DFT results

formula	symmetry	functional	result
Ti4ON4	I4/m	DFT-r2SCAN	magnetization M 0.0 μ_B/atom
NiHf(BO3)2	R-3	r²SCAN+U	mean atomic volume 10 Å^3/atom